DFT results

With DFT-r2SCAN, we obtain for a Ga atom (bonded to 4 O; 3.51 Å from the defect) at interstitial H (charge -1; as H on metal; nearest metals Ga at 1.6 Å, Zn at 2.4 Å, Zn at 2.4 Å, Zn at 2.8 Å and In at 3.0 Å) in a-InGaZnO₄ (low density, 5.24 g/cc) (remark: not checked against measurements; a learned potential made the glass; usually not the lowest form at this charge; without the cell's charged background, about 0.2 eV higher per unit of positive charge; with the core hole its sign may differ) an initial-state Ga 1s core-level shift (CLS) from the mean Ga binding energy in the defect-free film of -0.08 eV and a defect-induced initial-state shift in the Ga 1s binding energy of the same atom of 0.00 eV.